Simulation summary

The point defect H$_\text{i}^{×}$ in 2H-SnS$_2$ (27-atom cell, S-rich) was studied in optB88-vdW (remark: doubtful: it includes the strain energy of another functional's geometry), where its formation enthalpy equals 0.78 eV.